DFT results

formula; space group; system; functional; result
copper magnesium tin sulfide; I-42m; -; HSEsol; magnetic moment 0.00 μB/atom
tristrontium silicate; I4/mcm; -; r2SCAN; magnetic moment 0.00 μB/atom
cubic perovskite NbO3Sr; Pm-3m; (310) face; r2SCAN; surface energy 1.33 J/m2
Ca8CoO28Si8Zn3; P-4; -; r2SCAN+U; "shear modulus 38 GPa; Young's modulus 101 GPa"
In3S6Sc; R3; -; HSE06; calculated least direct gap 2.51 eV
G-phase Co16Ge7Ta6; -; -; r2SCAN; "largest atomic moment 1.28 μB; magnetisation 0.00 T; size of the spin polarisation at Fermi level 0.00 %; lead of parallel spins over the best other order -16 meV per magnetic atom"
Nb8Ni2O15; C2/c; (10-1) face; r2SCAN; surface energy 1.15 J/m2
AlCu4La; Cmmm; -; r2SCAN; "shear modulus 44 GPa; Young's modulus 115 GPa"